tetragonal Ag1 Hf2 Zr1 in #123 was studied in HISS, where its average DOS within approximately ±0.2 eV of the Fermi level equals 0.553 states/eV per atom and its average v_F equals 3.164 10⁵ m/s.
monoclinic F1 O1 Sr1 in #12 was studied in r2SCAN, where its computed E_g^dir equals 4.282 eV.
tetragonal Fe2 Mo1 Rh1 in #139 was studied in PBEsol, where its formation enthalpy equals 0.02 eV/atom.
Within r2SCAN+D3(BJ), orthorhombic Cl2 O1 Te1 in #29 (remark: doubtful: it relaxed to a cell whose proportions differ from the given one's by over 8%) is found to have a formation enthalpy of -0.87 eV/atom.
Within r2SCAN, monoclinic ordered Mg0.5Zn0.5S0.5Se0.5 in #9 is found to have a mean separation ⟨d⟩ between magnesium and its 4 closest neighbors of 2.506 angstrom and a mean separation ⟨d⟩ between zinc and its 4 closest neighbors of 2.404 angstrom.
Within PBEsol, Al2In3P4Sb in R3m is found to have a V/N of 24.9 Å³/atom.
Within PET-OMat-S (machine-learned potential), tetragonal Al4 Ni1 Rh1 in #97 is found to have a compression modulus of 91 GPa.
Within PBEsol, orthorhombic C1 N3 Nb2 W2 in #25 (cell parameters taken from V2W2CN3) is found to have an average DOS within approximately ±0.2 eV of the Fermi level of 0.272 states/eV per atom.